{"formula": "densified amorphous SiO2", "case": "one triplet O2 molecule, at one cell's bottleneck, in a ring of 8 Si and 8 O atoms, centred 1.65 Å from the nearest atom of the undisturbed glass, closest contact O to O 2.43 Å", "xc": "r²SCAN+rVV10", "remark": "the glass is a bond-switching model; the search can miss sites where the gas takes an electron or reacts", "length of the diffusive jump over the energy barrier [angstrom]": 8.7, "largest net atomic displacement in the glass network on barrier crossing [angstrom]": 0.3, "single-jump Ea from the less stable side (coarser settings) [eV]": 1.16, "migration energy Em for that individual jump from its deeper side, computed with coarser settings [eV]": 1.51}